Computed values

When AlInB$_{4}$SbAs$_{5}$ (No. 8) is calculated with PET-OMAD-S (machine-learned potential) (remark: doubtful: the cell and its end members may not have kept one structure), the mixing energy relative to Al$_{2}$B$_{4}$SbAs$_{5}$ and In$_{2}$B$_{4}$SbAs$_{5}$ in the Cm structure is 17.90 meV/atom.